Co₄LaB (P6/mmm) by DFT-PBEsol → enthalpy of formation -0.2 eV atom⁻¹
GdLaO₂ (R-3m) by hybrid DFT (HSE06) → enthalpy of formation -2.9 eV atom⁻¹
In₂ZnAg₂S₅ (I-42d) by DFT (r2SCAN) → cell volume per atom 24 Å³/atom
MnBF₅ (Pnma) by r2SCAN+U → enthalpy of formation -3.0 eV atom⁻¹
cobalt monotelluride (F-43m) by r2SCAN+rVV10 → cell volume per atom 26 Å³/atom
half-Heusler SnRhNb by r2SCAN+rVV10 → crystal density 8.97 g/cm^3, signed distance to the hull of all other phases (positive above) -149 meV/atom, crystal binding energy relative to isolated atoms 5.89 eV atom⁻¹ [observed: density = 9.06 g/cm³ (AgAsMg type, powder, X-ray density)]
AlCuFe (P4/nmm) by DFT (r2SCAN) → √⟨v_F²⟩ 5.77 10⁵ m/s, plasma energy along the a direction 5.96 eV, Drude plasma frequency for E ∥ b 5.96 eV, plasma frequency for light polarized along c 5.65 eV
Hf₂ON₂ (P1), F interstitial (Fᵢ) by r2SCAN, against HSE06's band edges → depth of the donor charge transition level from the CBM 2.28 eV, acceptor ionization energy 0.80 eV, deepest defect energy level (above the VBM or below the CBM, whichever is closer) 0.80 eV
BiHo₅Te₅ (C2/m) by r2SCAN+rVV10 → enthalpy of formation -1.5 eV atom⁻¹
Mo2Te3Se (P-6m2) by r2SCAN+rVV10 → magnetic moment per atom 0.0 μB/atom
Ge₅Se₄S (C2/m) by DFT (r2SCAN) → G 49 GPa, Young's modulus E 117 GPa
Mg2Ni3Si (R-3m), (10-11) surface, no spin by r2SCAN+rVV10 → surface energy 2.1 J m-2
Sc5Ga3 (I4/mcm), (105) surface by r2SCAN+rVV10 → surface energy 1.6 J m-2
FeMn₃ (Immm) by DFT (r2SCAN) → G 77 GPa, Young's modulus E 179 GPa
Al₂IrLi (Fm-3m) by DFT (r2SCAN) → G 68 GPa, Young's modulus E 177 GPa
Ir₇Tm₄Ge₆(110) slab (Im-3m) by DFT (r2SCAN) → surface energy 1.9 J m-2